{"compound": "rhombohedral SrTiSb2", "space_group": "R-3m", "method": "r2SCAN-L", "theoretical band gap [eV]": 0.0}
{"compound": "W2S2SeTe", "space_group": "Cm", "system": "sheet, 1 layer", "method": "rev-vdW-DF2", "theoretical band gap [eV]": 1.5}
{"compound": "orthorhombic SrNiO3", "space_group": "Pnma", "system": "(001) slab, 5.3 Å slab", "method": "DFT (r2SCAN)", "theoretical band gap [eV]": 0.4}
{"compound": "monoclinic V3S4", "space_group": "C2/m", "system": "(010) slab, 7.9 Å slab", "method": "DFT (r2SCAN)", "remark": "not the ground state; doubtful", "theoretical band gap [eV]": 0.0}
{"compound": "monoclinic Cd3Hg9S10Se2", "space_group": "Pm", "method": "hybrid DFT (HSE06)", "theoretical band gap [eV]": 0.4}
{"compound": "tetragonal SrMg2Ag4", "space_group": "I4/mmm", "system": "(100) slab, 10.7 Å slab", "method": "hybrid DFT (HSE06)", "theoretical band gap [eV]": 0.0}
{"compound": "orthorhombic Pb2SnS3", "space_group": "Imm2", "system": "(010) slab, 8.8 Å slab", "method": "sX-LDA", "theoretical band gap [eV]": 0.5}
{"compound": "tetragonal Zr2Ge", "space_group": "P4/nmm", "method": "DFT (r2SCAN)", "theoretical band gap [eV]": 0.0}
{"compound": "monoclinic In3Ga2P3Sb2", "space_group": "Cm", "system": "(010) slab, 6.3 Å slab", "method": "DFT (r2SCAN)", "theoretical band gap [eV]": 0.6}
{"compound": "rhombohedral HgAsP", "space_group": "R3m", "system": "(11-20) slab, 5.1 Å slab", "method": "hybrid DFT (HSE06)", "theoretical band gap [eV]": 1.0}
{"compound": "dhcp FeH", "space_group": "P6_3/mmc", "method": "HISS", "theoretical band gap [eV]": 0.0}
{"compound": "cubic PdNiSb", "space_group": "F-43m", "system": "(110) slab, 6.2 Å slab", "method": "DFT (LDA)", "theoretical band gap [eV]": 0.0}